{"formula": "barium iridium zinc boride BaIr2Zn2B", "sg": "No. 123", "case": "Mössbauer hyperfine parameters of 193Ir", "xc": "r2SCAN", "isomer shift against Ir metal (Ir) [mm/s]": -0.23}
{"formula": "Bi3(Se2O5)(SeO3)3F", "sg": "No. 4", "xc": "r2SCAN", "energy of formation [eV per atom]": -1.10}